Calculated properties

Task: estimate the DFT (PBEsol) result for the (11-20) surface of Cd4S3Te (R-3m) (7.8 Å film).
Answer: surface energy 0.52 J/m²

Task: estimate the DFT (PBEsol) result for a neutral O vacancy (site 2 of 2) in InFe3O6 (R3) (40-atom cell).
Answer: net spin moment of the cell 18.08 μB and largest spin moment on one atom 3.715 μB

Q: What does DFT (PBEsol) give for a (001)-oriented surface of α-cristobalite silica (#92) (21.1 Å film)?
A: The mean distance to the nearest neighbour is 1.606 Å, the distance between the film's outermost nuclei is 20.15 Å and the shortest distance between two atoms is 1.519 Å.

Q: What does DFT (PBE) give for SnS$_{2}$ (tin disulfide) (#227)?
A: The formation energy is -0.37 eV per atom.
Experiment gives SnS2 (P-3m1) a formation enthalpy of -154 kJ/mol (298 K).

Q: What does DFT (PBE) give for the (100) surface of Si3CGe2 (Imm2) (5.4 Å film)?
A: The computed band gap is 0.00 eV.

Q: What does WC give for CuAu-type LiBi?
A: The mean Fermi velocity is 13.76 10⁵ m/s.

Q: What does DFT (PBEsol) give for diamond cubic Si (Fd-3m)?
A: The shear modulus (Hill average) is 61.23 GPa, the Young's modulus (Hill average) is 150.8 GPa, the elastic constant C11 is 156.2 GPa, the elastic constant C12 is 62.36 GPa, the elastic constant C44 is 73.17 GPa and the Poisson's ratio (Hill average) is 0.232.
Measurements on it find a shear modulus of 66.7 GPa (298 K, Voigt-Reuss-Hill average), a Young's modulus of 162 GPa, a C11 of 166 GPa (single crystal, 300 K), a C12 of 63.9 GPa (diamond, single crystal, pure), a C44 of 79.6 GPa (single crystal, 298 K, adiabatic) and a Poisson's ratio of 0.28 (diamond cubic, 300 K, (100) orientation).

Task: estimate the PBE+D3(BJ) result for InGaAl2O6 (R3).
Answer: formation energy -2.36 eV per atom

Q: What does DFT (r2SCAN) give for a (010)-oriented surface of AgTlSe (#62) (9.2 Å film)?
A: The electron affinity is 3.43 eV.

Task: estimate the DFT (PBE) result for HgZnSTe (#8).
Answer: volume 28.1 Å³ per atom

Task: estimate the DFT (PBE) result for Mg5Al2Zn (Amm2).
Answer: computed band gap 0.00 eV

Q: What does DFT-LDA give for a (10$\bar{1}$0)-oriented surface of NiAs-type magnesium telluride (#194) (18.3 Å film)?
A: The surface energy is 0.58 J/m².

Task: estimate the DFT (PBEsol) result for sulvanite Cu$_{3}$VS$_{4}$.
Answer: formation energy -0.63 eV per atom

Q: What does PBE+D3(BJ) give for a sheet of TiPS$_{3}$ (#148) (1 layer) (remark: doubtful)?
A: The density of states at the Fermi level is 0.586 states/eV per atom, the spin polarisation near the Fermi level is 23.63 % and the largest spin moment on one atom is 0.518 μB.

Q: What does DFT (PBEsol) give for TaInS2 (P3m1)?
A: The density of states within about 0.4 eV of the Fermi level is 0.344 states/eV per atom.

Task: estimate the optB86b-vdW result for a sheet of romarchite (tin monoxide) (4 layers).
Answer: ionization potential 4.38 eV
Measurements on SnO (P4/nmm) find an ionisation energy of 4.65 eV (film, p-type, measured in air, photoelectron spectroscopy in air).